Calculated properties

At the r2SCAN+U level, Sr2Co(BO3)2 (space group C2/m) (at 600 K) shows a lattice thermal conductivity (a) of 2.1 W/(m K), a lattice thermal conductivity (b) of 2.2 W/(m K) and a lattice thermal conductivity (c) of 1.9 W/(m K).

At the r2SCAN+rVV10 level, CePtBi (space group F4̄3m, No. 216) (T/K = 300) shows a lattice thermal conductivity of 3.0 W/(m K), an isotopically pure lattice thermal conductivity of 3.0 W/(m K), a lattice thermal conductivity in 100 nm grains of 2.0 W/(m K), a lattice thermal diffusivity of 1.9 mm²/s, an isochoric heat capacity of 1.53 MJ/(m³ K) and a heat capacity weighted anharmonic linewidth percent of frequency of 1.3.

At the r2SCAN meta-GGA level, CaO (space group P63/mmc) (at 600 K) shows a lattice thermal conductivity (a) of 14 W/(m K), a lattice thermal conductivity (b) of 14 W/(m K) and a lattice thermal conductivity (c) of 29 W/(m K).

According to r2SCAN meta-GGA, Cu₂MgSiTeSe₃ (space group Cm, No. 8) (T/K = 600) has a lattice thermal conductivity (a) of 1.9 W/(m K), a lattice thermal conductivity (b) of 2.1 W/(m K) and a lattice thermal conductivity (c) of 1.8 W/(m K).